First-principles data

Cd on an AlN(000-1) substrate by r²SCAN => areal energy density of the interface 1.78 J/m2
BeO(0001)A/ilmenite-type CaSnO3(0001) stack by r2SCAN+rVV10 => work of separation per unit area 2.65 J/m2, shortest film–substrate distance 1.82 Å, interface dipole potential step ΔV 4.05 eV
PdCu3 on a GaN(000-1) substrate by r2SCAN with HSE06 band edges (remark: this method failed its lab check) => Schottky barrier height for electrons 1.65 eV, Schottky barrier height for holes 1.50 eV
Y3Zr on amorphous SiO2 by r2SCAN with HSE06 band edges (remark: a learned potential made the glass; doubtful) => Schottky barrier height for holes 5.954 eV
TiOs on a 4H-SiC(000-1) substrate by r2SCAN with HSE06 band edges (remark: this method failed its lab check) => Schottky barrier height for electrons 1.58 eV, Schottky barrier height for holes 1.56 eV
Al in place of Ga or In at the interface of In0.5Ga0.5P on GaAs(001), 1.56×10¹⁴ per cm² by r²SCAN => bulk-to-interface segregation energy ΔE_seg (GaAs bulk reference) -0.10 eV, bulk-to-interface segregation energy ΔE_seg (In0.5Ga0.5P bulk reference) 0.07 eV, partition energy E_part (in In0.5Ga0.5P − in GaAs) -0.17 eV, shift in band alignment of In0.5Ga0.5P with respect to GaAs -0.01 eV
ZnSe/Hg0.1875Zn0.8125Se on GaAs(001) by HSE06 with spin–orbit coupling => conduction band offset (Hg0.1875Zn0.8125Se relative to ZnSe) -0.488 eV, valence band offset (ZnSe relative to Hg0.1875Zn0.8125Se) -0.171 eV, calculated band gap Eg of ZnSe 2.318 eV, calculated band gap Eg of Hg0.1875Zn0.8125Se 1.659 eV
GdSi on a Si(001) substrate, with B segregated at the interface by r2SCAN with HSE06 band edges (remark: this method failed its lab check; 4f levels left out) => Schottky barrier height for electrons 0.37 eV, Schottky barrier height for holes 0.75 eV
F-43m CuCl(110) on F-43m SiGe(110) by HSE (remark: this method missed its lab check) => valence band offset (CuCl relative to SiGe) -2.42 eV, conduction band offset (CuCl relative to SiGe) -1.09 eV
Fm-3m NiSi2(111) on Pnma SrZnO2(001) by r2SCAN+rVV10 => shortest film–substrate distance 1.75 Å, interface dipole potential step ΔV 2.22 eV
BaHCl(101) on RbTbS2(10-14) by r2SCAN+rVV10 with HSE06 band edges (remark: 4f levels left out) => valence band offset (BaHCl relative to RbTbS2) -0.67 eV, conduction band offset (BaHCl relative to RbTbS2) 0.64 eV
AgNbxSb1−xO3 (x = 0.75)/BaxSr1−xTiO3 (x = 0.5) heterostructure, (001) orientation, at the in-plane lattice constant of Ba0.5Sr0.5TiO3 by a dielectric-dependent hybrid with spin–orbit coupling (remark: this method failed a lab check: barrier for electrons) => conduction band offset (Ba0.5Sr0.5TiO3 relative to AgNb0.75Sb0.25O3) 0.470 eV
chlorine at an interfacial interstitial position in the NiGe(212)/Ge(001) contact, 1.55×10¹⁴/cm² by r²SCAN (remark: another sort of site lies lower; the Fermi level reaches a band edge; an idealized interface; this method failed its lab check) => change in the conduction-band Schottky barrier with dopant segregation (doped − undoped) -0.11 eV
Cl as an interstitial at the interface of SiO2 on Si(110), graded model, 1.59×10¹⁴ per cm² by r²SCAN (remark: a lone dopant may differ; an idealized interface; this method failed its lab check) => energy change on moving the impurity from bulk silicon to the interface -2.90 eV, electron potential energy step due to the dopant, SiO2 side minus Si side 0.24 eV
substitutional As at the SiO2/Si(110) interface, Si site, graded interface model, 1.59×10¹⁴/cm² by HSE (remark: another sort of site lies lower; a nearly equal site gives another shift; an idealized interface; this method failed its lab check) => energy change on moving the impurity from bulk silicon to the interface 0.03 eV
CdCN2(01-12)/ZnSe2(110) stack by r2SCAN+rVV10 => work of separation per unit area 0.56 J/m2, shortest film–substrate distance 2.04 Å, interface dipole potential step ΔV -0.25 eV
YAlO3(001) (orthorhombic perovskite type)/Cr(110) interface by r2SCAN+rVV10 => interlayer distance at the interface 1.63 Å
NbSe2(0001)/RbSmS2(10-14) stack by r2SCAN+rVV10 => shortest film–substrate distance 3.29 Å, interface dipole potential step ΔV 0.98 eV
OsO2 on a SiGe(001) substrate by r²SCAN => areal energy density of the interface -2.37 J/m2
Sr2Nb5O9(001)/cubic CdS(100) stack by r2SCAN+rVV10 (remark: this method failed a lab check: work of separation) => work of separation per unit area 1.04 J/m2
CaSi on a Si(001) substrate, with Sr segregated at the interface by r2SCAN with HSE06 band edges (remark: this method failed its lab check) => Schottky barrier height for electrons 0.54 eV, Schottky barrier height for holes 0.57 eV
Zr5Si3 on Si(110), with segregated Hf by r2SCAN with HSE06 band edges (remark: this method failed its lab check) => Schottky barrier height for electrons 0.30 eV, Schottky barrier height for holes 0.82 eV
Sr-terminated SrMoO3(001) (cubic perovskite type)/Cd(0001) interface by r2SCAN+rVV10 => interface separation energy 0.84 J/m2, work of adhesion (limited to the metal's work of cohesion) 0.84 J/m2, wetting angle θ 34 degrees
Pb in place of Ge or Si at the interface of Si0.5Ge0.5 on Si(110), 1.19×10¹⁴ per cm² by r²SCAN (remark: the alloy is an ordered stand-in) => substitutional impurity energy in the bulk of the silicon, referenced to the principal interfacial site 0.01 eV, E(Si site, 5th atomic layer of Si) − E(main interface site) 0.01 eV, E(Si site, 3rd atomic layer of Si) − E(main interface site) 0.00 eV, energy for Si-site substitution in the second atomic layer of Si with respect to the main interfacial site 0.01 eV, energy with respect to the main interfacial site when replacing Si in the first atomic layer of silicon 0.00 eV, dopant energy on the Si lattice site in the second Si0.5Ge0.5 atomic layer from the interface, relative to the primary interface site 0.02 eV
CaZrO3(001) (orthorhombic perovskite type)/CoAl(110) interface by r2SCAN+rVV10 => interlayer distance at the interface 1.49 Å
Cu_i at the CoSi2(001)/Si(001) interface, 7-fold model, 1.69×10¹⁴/cm² by r²SCAN (remark: another sort of site lies lower; the contact is strongly strained; a lone dopant may differ; an idealized interface; this method failed its lab check) => interstitial energy in the silicon interior with respect to the main interface site 1.83 eV, E(interstitial at interface) − E(main interface site) 0.00 eV, energy change on moving the impurity from the main interface site to the Co site in the first atomic layer of CoSi2 -0.40 eV, energy at the Co site in bulk CoSi2 relative to the main interface site 0.05 eV, energy of an interstitial in bulk CoSi2 relative to the main interface site 1.28 eV
AgAlSe2(101) on TiO2(110) (P4_2/mnm) by r2SCAN+rVV10 with HSE06 band edges => valence band offset (AgAlSe2 relative to TiO2) 2.71 eV, conduction band offset (AgAlSe2 relative to TiO2) 1.65 eV
LaYO3(100)/ScF3(110) stack by r2SCAN+rVV10 => work of separation per unit area 2.28 J/m2, shortest film–substrate distance 1.98 Å, interface dipole potential step ΔV -3.10 eV
BaSnO3(100) on NaH(100) by r2SCAN+rVV10 with HSE06 band edges => valence band offset (BaSnO3 relative to NaH) -2.09 eV, conduction band offset (BaSnO3 relative to NaH) -4.40 eV
hexagonal CdSe(10-10)/Ag2O3(110) stack by r2SCAN+rVV10 => work of separation per unit area 1.73 J/m2, shortest film–substrate distance 1.74 Å, interface dipole potential step ΔV -0.94 eV
SrS2(001) on Sr2TiO4(001) by r2SCAN+rVV10 with HSE06 band edges => valence band offset (SrS2 relative to Sr2TiO4) -0.29 eV, conduction band offset (SrS2 relative to Sr2TiO4) -1.45 eV
amorphous MgSiO3 on GaAs by r²SCAN (remark: a learned potential made the glass; this method failed its lab check) => dielectric film density 2.592 g/cm3, gate dielectric optical permittivity ε_opt 2.401